r2SCAN+U (U by linear response) run on monoclinic FeSi16C15 (Cm), element: Fe (remark: with U alone) finished: highest r2SCAN+U+V on-site magnetic moment = 0.00 μB